cubic CaSiO3 perovskite in Pm-3m, No. 221; r2SCAN; density: 4.24 g/cm³; cohesive energy: 6.14 eV/atom [expt.: density = 4.25 g/cm³ (perovskite)]
LuSCl in Pmmn, No. 59; r2SCAN; density: 5.09 g/cm³; energy above competing phases: -10 meV/atom; cohesive energy: 5.30 eV/atom
GaH2(BH4) in P21; r²SCAN+D4; density: 1.82 g/cm³; energy above competing phases: 70 meV/atom
LiLa2Pt3 in R-3m; PBE; density: 12.14 g/cm³; energy above competing phases: 65 meV/atom; cohesive energy: 5.37 eV/atom; states at Fermi level: 0.66 per eV per atom
OsGe4P4 in P1, No. 1; r2SCAN; density: 6.14 g/cm³; energy above competing phases: 44 meV/atom; cohesive energy: 4.35 eV/atom
MgCoGa2 in Pnma, No. 62; r2SCAN; density: 6.14 g/cm³; energy above competing phases: -30 meV/atom; cohesive energy: 3.25 eV/atom; states at Fermi level: 0.16 per eV per atom
FeSeS in Pmn21, No. 31; r2SCAN; density: 6.18 g/cm³; cohesive energy: 3.77 eV/atom
Mn4RuPt3 in I4/mmm; PBE; density: 13.31 g/cm³; energy above competing phases: 30 meV/atom; cohesive energy: 5.20 eV/atom; states at Fermi level: 0.54 per eV per atom
Nb2CAs MAX phase; PBE; density: 7.84 g/cm³; energy above competing phases: -36 meV/atom; cohesive energy: 6.87 eV/atom; states at Fermi level: 0.38 per eV per atom [expt.: density = 8.025 g/cm³ (theoretical density from lattice parameters)]
MgVBrCl3 in P2/m; r²SCAN+U; density: 2.96 g/cm³; energy above competing phases: 71 meV/atom
CaFe2Si2 in I4/mmm, No. 139; r2SCAN; density: 4.37 g/cm³; cohesive energy: 4.50 eV/atom; states at Fermi level: 0.37 per eV per atom
Bi2MgPtO6 in P21/c; r2SCAN; density: 9.68 g/cm³; energy above competing phases: 20 meV/atom; cohesive energy: 4.34 eV/atom